Calculated properties

Compound; Case; Theory; Remark; Result
otherwise clean Si(001)-2×1; reaction H* + Cl* → HCl(g) (recombinative desorption) at the two atoms of one dimer (Si-H and Ge-Cl), 2.36 nm² cell; HSE06-D3(BJ)//r2SCAN+rVV10; not checked against measurements; reaction energy including product desorption 2.25 eV
O(2×1)/Mo(110) (θ = 0.50 ML, threefold hollow); reaction TiCl4 → TiCl3* + Cl* (dissociative adsorption), 1.12 nm² cell; r2SCAN+rVV10; not checked against measurements; "reaction energy with the separated reactants as the zero of energy, to the product -2.53 eV; reaction energy relative to the separated reactants, product at the best site found -3.11 eV"
reaction Ir(Cp)* + O* → Ir(cyclo[CCHCHCHCH])* + OH* on Ir(211); -; rev-vdW-DF2; this method puts whole depositions too far uphill; Δ_rE for separately adsorbed species 0.10 eV
CH3CHOH(ads) → CH3CHO(ads) + H(ads) on the Ru(0001) surface; -; optB88-vdW//rev-vdW-DF2; not checked against measurements; Δ_rE for separately adsorbed species -0.54 eV